Computed values

LAK on r²SCAN geometries predicts that a Ga atom (bonded to 4 O at 1.79 to 1.93 Å) in InGaZnO4 in a low-density amorphous state at 5.53 g/cm³ (sample 5, generated by quenching, no defect introduced) (remark: such values missed their lab check; a learned potential made the glass) has a ⁷¹Ga QCC (C_Q) of 25.8 MHz.